| crystal | case | theory | remark | ground-state IAO charge of Si [e] |
|---|---|---|---|---|
| nitrided SiO2/Si(110) | Si atom (bonded to 3 Si at 2.30 to 2.33 Å; 0.0 Å from the defect's centre; 1.1 Å into the Si from the interface) at a Si dangling bond (backed by three Si, a centre of the Pb family) (charge +1; 1.1 Å into the Si from the interface) in a stack | HSE | one small model of the interface | 0.13 |